α-cristobalite SiO2(101) with 4.9 single silanols per nm², reaction O-SiH2I* + O → O-SiHI* + OH (hydrogen abstraction by a radical; following O-H* + SiH2I2 → O-SiH2I* + HI; the grafted Si is bonded to one O of the surface), 1.63 nm² cell by RPBE//r²SCAN+rVV10 (remark: not checked against measurements) → ΔE_rxn (separated reactants → separated products) -0.87 eV
glassy Nb2O5, reaction Nb-O + CH3OH → Nb-OCH3 + H-O of one molecule with one Nb-O bond, for one representative 1.83 Å Nb–O bond, attacked Nb coordinated by 5 O, leaving O by 2 Nb, Nb–O–Nb angle 136° by transition-state theory on r²SCAN+rVV10 (remark: not checked against measurements; a learned potential made the glass; other bonds change too; may be several orders of magnitude too high; the search is unsure in glasses with a metal; includes the molecule's move from another atom, where it may react more easily; the attacked bond doesn't fully break; the search may have missed a lower form; no tunnelling or back reaction) → decadic logarithm of the rate coefficient in s⁻¹ for a molecule in the site neighbouring the bond at 25 °C -0.7
amorphous In-Ga-Zn oxide (In:Ga:Zn = 2:1:3), In atom (bonded to 5 O; 3.53 Å from the defect) at an O vacancy (charge 0; the missing O was bonded to 1 Ga and 2 Zn; nearest metals Ga at 1.4 Å, Zn at 1.5 Å, Zn at 2.1 Å, Zn at 3.1 Å and In at 3.5 Å) by LAK on r²SCAN geometries (remark: such values missed their lab check, which had only other elements; a learned potential made the glass) → ¹¹⁵In NQCC (C_Q) -291 MHz
a single Sb adatom on bare MgO(100), unreacted with the surface by HSE06+D3(BJ)//r²SCAN+rVV10 (remark: the same calculation in r2SCAN+rVV10 missed its lab check) → E_bind vs. free atom (> 0 if bound) 0.89 eV
TiO2 (bulk) (space group I41/amd), etch reaction TiO2(s) + 4 CF3COOH(g) → Ti(CF3COO)4(g) + 2 H2O(g) by rev-vdW-DF2//r²SCAN+rVV10 (remark: only r2SCAN+rVV10 has a lab check's verdict; the last uptake includes an O atom's return to its site) → overall reaction energy per removed atom 0.80 eV
Se-site Zn in free-standing 2H-WSe2 single layer by r²SCAN+rVV10 (remark: such values missed their lab check) → (-/2-) double acceptor level above the valence band 2.26 eV, (-/2-) double acceptor level below the conduction band -0.56 eV, absolute (-1/-2) transition level (vacuum level = 0) -3.08 eV
tungsten carbide (WC) (space group P-6m2), self-supporting film (orientation (0001), thickness 1.28 nm), 9 atomic layers, W-terminated on both sides, ordered N adlayer of 6.8 atoms/nm² on the top surface by r2SCAN meta-GGA → relaxed d_1,2 (top layer = 1) 1.430 Å, relaxed d_2,3 (top layer = 1) 1.410 Å, relaxed d_3,4 (top layer = 1) 1.428 Å
β-Ga2O3 (space group C2/m), Rh on Ga's site, octahedral Ga site, neutral, averaged over directions by r²SCAN + T-matrix and Boltzmann transport (remark: this method missed its lab check) → concentration of defects at which the phonon thermal conductivity at 300 K falls by 10% 3.3e+20 cm^-3